Computed values

* Sr2PdPt3Ga4 (P-4m2): DFT (r2SCAN) unscreened plasma energy of the conduction electrons 4.41 eV, smallest principal value of unscreened ħω_p 3.09 eV, energy of the lowest-lying plasmon 12.50 eV, plasmonic quality factor −ε_1/ε_2 at 633 nm 0.67, solar absorptance of an opaque sample 33 %, VLT (10 nm film) 34 %
* LaZr3 (P4/mmm): DFT (r2SCAN) unscreened plasma energy of the conduction electrons 4.65 eV, smallest principal value of unscreened ħω_p 4.06 eV, energy of the lowest-lying plasmon 12.70 eV, plasmonic quality factor −ε_1/ε_2 at 633 nm 0.59, solar absorptance of an opaque sample 32 %, VLT (10 nm film) 21 %
* NbO2 (C2): DFT (r2SCAN) unscreened plasma energy of the conduction electrons 1.97 eV, smallest principal value of unscreened ħω_p 0.66 eV, energy of the lowest-lying plasmon 1.64 eV, threshold photon energy ħω_ib for interband absorption 0.47 eV, photon-energy span of the clear window above the plasmon 0.00 eV, solar absorptance of an opaque sample 71 %
* Sc3OS (Cmcm): DFT (r2SCAN) unscreened plasma energy of the conduction electrons 2.87 eV, smallest principal value of unscreened ħω_p 2.39 eV, energy of the lowest-lying plasmon 16.55 eV, plasmonic quality factor −ε_1/ε_2 at 633 nm 0.06, solar absorptance of an opaque sample 50 %, VLT (10 nm film) 40 %
* V4NiAuC2 (P-6m2): DFT (r2SCAN) unscreened plasma energy of the conduction electrons 3.39 eV, smallest principal value of unscreened ħω_p 3.21 eV, energy of the lowest-lying plasmon 12.07 eV, solar absorptance of an opaque sample 39 %, VLT (10 nm film) 16 %, width of the hyperbolic region 0.00 eV
* Pt2Sb (Cmc21): DFT (r2SCAN) unscreened plasma energy of the conduction electrons 4.84 eV, smallest principal value of unscreened ħω_p 3.89 eV, energy of the lowest-lying plasmon 20.65 eV, plasmonic quality factor −ε_1/ε_2 at 633 nm 0.16, solar absorptance of an opaque sample 34 %, VLT (10 nm film) 13 %
* ZrNi6Ge6 (P6/mmm): DFT (r2SCAN) unscreened plasma energy of the conduction electrons 3.72 eV, smallest principal value of unscreened ħω_p 2.99 eV, energy of the lowest-lying plasmon 18.81 eV, solar absorptance of an opaque sample 46 %, VLT (10 nm film) 21 %, width of the hyperbolic region 0.00 eV
* AgAu7 (Fm-3m): DFT (r2SCAN) unscreened plasma energy of the conduction electrons 8.48 eV, plasmonic quality factor −ε_1/ε_2 at 633 nm 7.8, solar absorptance of an opaque sample 20 %, VLT (10 nm film) 63 %, average interband dielectric loss factor ε″ over the 800–2500 nm band 3.2
* Ca2Rh2O7 (Fd-3m): DFT (r2SCAN) unscreened plasma energy of the conduction electrons 1.51 eV, energy of the lowest-lying plasmon 11.68 eV, solar absorptance of an opaque sample 65 %, VLT (10 nm film) 79 %, average interband dielectric loss factor ε″ over the 800–2500 nm band 13
* Sr3Zn2Ga3 (Cmcm): DFT (r2SCAN) unscreened plasma energy of the conduction electrons 2.87 eV, smallest principal value of unscreened ħω_p 2.27 eV, energy of the lowest-lying plasmon 11.54 eV, plasmonic quality factor −ε_1/ε_2 at 633 nm 0.24, solar absorptance of an opaque sample 43 %, VLT (10 nm film) 29 %
* Sc2Pd4Al3 (Cmce): DFT (r2SCAN) unscreened plasma energy of the conduction electrons 3.30 eV, smallest principal value of unscreened ħω_p 3.10 eV, energy of the lowest-lying plasmon 12.49 eV, plasmonic quality factor −ε_1/ε_2 at 633 nm 0.29, solar absorptance of an opaque sample 40 %, VLT (10 nm film) 33 %
* Nb2Co (I4/mcm): DFT (r2SCAN) unscreened plasma energy of the conduction electrons 3.67 eV, energy of the lowest-lying plasmon 10.33 eV, plasmonic quality factor −ε_1/ε_2 at 633 nm 0.17, solar absorptance of an opaque sample 35 %, VLT (10 nm film) 15 %, width of the hyperbolic region 0.00 eV
* Cu5AuGe (Cmmm): DFT (r2SCAN) unscreened plasma energy of the conduction electrons 6.41 eV, smallest principal value of unscreened ħω_p 5.82 eV, energy of the lowest-lying plasmon 10.78 eV, plasmonic quality factor −ε_1/ε_2 at 633 nm 0.88, solar absorptance of an opaque sample 28 %, VLT (10 nm film) 33 %
* ZrTi2AgN (P4/mmm): DFT (r2SCAN) unscreened plasma energy of the conduction electrons 2.68 eV, smallest principal value of unscreened ħω_p 2.36 eV, energy of the lowest-lying plasmon 13.68 eV, solar absorptance of an opaque sample 46 %, VLT (10 nm film) 24 %, width of the hyperbolic region 0.00 eV
* BaNiIn2 (Cmcm): DFT (r2SCAN) unscreened plasma energy of the conduction electrons 3.60 eV, smallest principal value of unscreened ħω_p 3.03 eV, energy of the lowest-lying plasmon 10.33 eV, plasmonic quality factor −ε_1/ε_2 at 633 nm 0.11, solar absorptance of an opaque sample 44 %, VLT (10 nm film) 36 %
* Mg3Ag6Ga2 (C2/m): DFT (r2SCAN) unscreened plasma energy of the conduction electrons 5.68 eV, smallest principal value of unscreened ħω_p 5.51 eV, energy of the lowest-lying plasmon 9.36 eV, plasmonic quality factor −ε_1/ε_2 at 633 nm 0.77, solar absorptance of an opaque sample 25 %, VLT (10 nm film) 19 %
* Y3S4 (C2/m): DFT (r2SCAN) unscreened plasma energy of the conduction electrons 3.14 eV, smallest principal value of unscreened ħω_p 2.63 eV, energy of the lowest-lying plasmon 1.65 eV, photon-energy span of the clear window above the plasmon 1.76 eV, solar absorptance of an opaque sample 69 %, VLT (10 nm film) 92 %
* Fe2AuAl3 (P4/mmm): DFT (r2SCAN) unscreened plasma energy of the conduction electrons 3.53 eV, smallest principal value of unscreened ħω_p 2.08 eV, energy of the lowest-lying plasmon 18.88 eV, plasmonic quality factor −ε_1/ε_2 at 633 nm 0.18, solar absorptance of an opaque sample 44 %, VLT (10 nm film) 30 %
* Hf4CO (I41md): DFT (r2SCAN) unscreened plasma energy of the conduction electrons 2.91 eV, smallest principal value of unscreened ħω_p 2.49 eV, energy of the lowest-lying plasmon 16.96 eV, solar absorptance of an opaque sample 49 %, VLT (10 nm film) 33 %, width of the hyperbolic region 0.00 eV
* Y2Pt4Ga3Si (P-4m2): DFT (r2SCAN) unscreened plasma energy of the conduction electrons 3.92 eV, smallest principal value of unscreened ħω_p 2.10 eV, energy of the lowest-lying plasmon 15.94 eV, plasmonic quality factor −ε_1/ε_2 at 633 nm 0.48, solar absorptance of an opaque sample 39 %, VLT (10 nm film) 35 %
* BaPdGa3 (Cmcm): DFT (r2SCAN) unscreened plasma energy of the conduction electrons 3.99 eV, smallest principal value of unscreened ħω_p 3.44 eV, energy of the lowest-lying plasmon 11.64 eV, plasmonic quality factor −ε_1/ε_2 at 633 nm 0.56, solar absorptance of an opaque sample 38 %, VLT (10 nm film) 33 %
* full-Heusler Fe2MnSi: DFT (r2SCAN) unscreened plasma energy of the conduction electrons 3.12 eV, energy of the lowest-lying plasmon 21.92 eV, solar absorptance of an opaque sample 46 %, VLT (10 nm film) 20 %, average interband dielectric loss factor ε″ over the 800–2500 nm band 29
* ScAu2Zn (P4/mmm): DFT (r2SCAN) unscreened plasma energy of the conduction electrons 6.12 eV, smallest principal value of unscreened ħω_p 5.48 eV, energy of the lowest-lying plasmon 11.87 eV, plasmonic quality factor −ε_1/ε_2 at 633 nm 0.48, solar absorptance of an opaque sample 34 %, VLT (10 nm film) 31 %
* UOs2 (Fd-3m): DFT (r2SCAN) unscreened plasma energy of the conduction electrons 2.80 eV, energy of the lowest-lying plasmon 16.15 eV, plasmonic quality factor −ε_1/ε_2 at 633 nm 0.22, solar absorptance of an opaque sample 33 %, VLT (10 nm film) 15 %, average interband dielectric loss factor ε″ over the 800–2500 nm band 75
* Mg4Pd2Sn3 (C2/m): DFT (r2SCAN) unscreened plasma energy of the conduction electrons 5.18 eV, smallest principal value of unscreened ħω_p 4.88 eV, energy of the lowest-lying plasmon 13.27 eV, plasmonic quality factor −ε_1/ε_2 at 633 nm 0.38, solar absorptance of an opaque sample 32 %, VLT (10 nm film) 24 %
* SnBiSb2 (P4/mmm): r2SCAN+rVV10 unscreened plasma energy of the conduction electrons 8.46 eV, smallest principal value of unscreened ħω_p 8.20 eV, energy of the lowest-lying plasmon 5.11 eV, plasmonic quality factor −ε_1/ε_2 at 633 nm 2.5, solar absorptance of an opaque sample 10 %, VLT (10 nm film) 17 %
* Mg3Si2 (P43212): DFT (r2SCAN) unscreened plasma energy of the conduction electrons 3.01 eV, smallest principal value of unscreened ħω_p 2.82 eV, energy of the lowest-lying plasmon 14.68 eV, solar absorptance of an opaque sample 36 %, VLT (10 nm film) 13 %, width of the hyperbolic region 0.00 eV
* Y2CoAl8 (P4/mmm): DFT (r2SCAN) unscreened plasma energy of the conduction electrons 4.52 eV, smallest principal value of unscreened ħω_p 2.73 eV, energy of the lowest-lying plasmon 15.51 eV, solar absorptance of an opaque sample 43 %, VLT (10 nm film) 17 %, width of the hyperbolic region 0.00 eV
* Sr2Pd4GaGe3 (P-4m2): DFT (r2SCAN) unscreened plasma energy of the conduction electrons 4.84 eV, smallest principal value of unscreened ħω_p 3.64 eV, energy of the lowest-lying plasmon 12.83 eV, plasmonic quality factor −ε_1/ε_2 at 633 nm 1.2, solar absorptance of an opaque sample 31 %, VLT (10 nm film) 42 %
* Zr2PdPt9 (P4/mmm): DFT (r2SCAN) unscreened plasma energy of the conduction electrons 4.11 eV, smallest principal value of unscreened ħω_p 3.00 eV, plasmonic quality factor −ε_1/ε_2 at 633 nm 0.11, solar absorptance of an opaque sample 38 %, VLT (10 nm film) 14 %, width of the hyperbolic region 0.00 eV
* La2PtCu (Pmc21): DFT (r2SCAN) unscreened plasma energy of the conduction electrons 3.12 eV, smallest principal value of unscreened ħω_p 3.02 eV, energy of the lowest-lying plasmon 11.23 eV, plasmonic quality factor −ε_1/ε_2 at 633 nm 0.20, solar absorptance of an opaque sample 42 %, VLT (10 nm film) 33 %
* LaAgAuSn (F-43m): DFT (r2SCAN) unscreened plasma energy of the conduction electrons 5.65 eV, energy of the lowest-lying plasmon 12.46 eV, plasmonic quality factor −ε_1/ε_2 at 633 nm 1.0, solar absorptance of an opaque sample 35 %, VLT (10 nm film) 38 %, average interband dielectric loss factor ε″ over the 800–2500 nm band 35